- tetragonal-phase (P4mm) BaTiO₃(001) with RuO₂-terminated SrRuO₃(001) top and bottom contacts shorted together, 17 cation planes thick, ending in BaO, cubic perovskite SrRuO3 strained to fit the film, abrupt single-domain model, with Pb in place of all the outermost cations at its top interface, polarized toward the top interface, at the interface that the polarization points toward: r²SCAN+rVV10 (remark: not checked against measurements) surface density of contacts between the film's O and the electrode's Ru 6.4 per nm², d_min(O_film–Ru_electrode) 2.00 Å, mean interfacial bond length between film O and electrode Ru 2.00 Å, surface density of contacts between the film's Pb and the electrode's Ru 25.4 per nm², d_min(Pb_film–Ru_electrode) 3.40 Å, mean interfacial bond length between film Pb and electrode Ru 3.40 Å
- short-circuited Ru(0001)/Hf₀.₅Zr₀.₅O₂(111)/Ru(0001) capacitor with a polar Pca2_1 film, 6 cation planes thick, ordered alloy, at +1% biaxial strain, hcp Ru strained to fit the film, abrupt single-domain model, polarization counted from cubic fluorite, at the interface that the polarization points toward: r²SCAN+rVV10 (remark: not checked against measurements) surface density of contacts between the film's O and the electrode's Ru 6.5 per nm², d_min(O_film–Ru_electrode) 2.04 Å, mean interfacial bond length between film O and electrode Ru 2.08 Å, surface density of contacts between the film's Zr and the electrode's Ru 17.3 per nm², d_min(Zr_film–Ru_electrode) 2.94 Å, mean interfacial bond length between film Zr and electrode Ru 3.39 Å